Computed values

GeSi3 (space group C2/m), at 4 GPa
functional: Tersoff (force field)
softest optical mode frequency at q = 0 (negative if unstable): 141.7 1/cm

SrRuO3 (space group Imma, #74)
functional: DFT-PBE
remark: doubtful
mean density of states in a window of roughly ±0.2 eV centred on EF: 0.389 states/eV per atom
degree of spin polarisation around EF: -52.35 %
largest atomic spin magnetic moment: 1.360 Bohr magnetons
experimental value: SrRuO3 (perovskite, Pnma): ordered moment 1.4 μB (for Ru, neutron diffraction)